First-principles data

[r²SCAN] V4W5Mo4 (C2/m): electron occupation of the 3d subshell per vanadium atom = 3.9, V 3d-band center vs. E_F (occupied states) = -1.55 eV, electron occupation of the 5d subshell per tungsten atom = 4.9, W 5d-band center vs. E_F (occupied states) = -2.74 eV, electron occupation of the 4d subshell per molybdenum atom = 5.3, Mo 4d-band center vs. E_F (occupied states) = -2.60 eV
[r²SCAN] BaMoTeO5F2 (P2_1/c): electron occupation of the 5p subshell per tellurium atom = 1.8, centre of gravity of the occupied Te 5p states with respect to the top of the valence band = -4.08 eV, electron occupation of the 2p subshell per oxygen atom = 4.9, centre of gravity of the occupied O 2p states with respect to the top of the valence band = -2.46 eV, electron occupation of the 2p subshell per fluorine atom = 5.7, centre of gravity of the occupied F 2p states with respect to the top of the valence band = -2.78 eV
[r2SCAN+rVV10] C8H10Br3Cu2NO2 (P-1): electron occupation of the 2p subshell per carbon atom = 2.5, centre of gravity of the occupied C 2p states with respect to the top of the valence band = -7.22 eV, electron occupation of the 2p subshell per oxygen atom = 4.3, centre of gravity of the occupied O 2p states with respect to the top of the valence band = -6.03 eV, electron occupation of the 4p subshell per bromine atom = 5.6, centre of gravity of the occupied Br 4p states with respect to the top of the valence band = -3.55 eV
[r²SCAN] Ca3PtIn3Ge2 (P-62m): electron occupation of the 4s subshell per germanium atom = 1.5, Ge 4s-band center vs. E_F (occupied states) = -8.18 eV, electron occupation of the 4p subshell per germanium atom = 3.6, Ge 4p-band center vs. E_F (occupied states) = -1.98 eV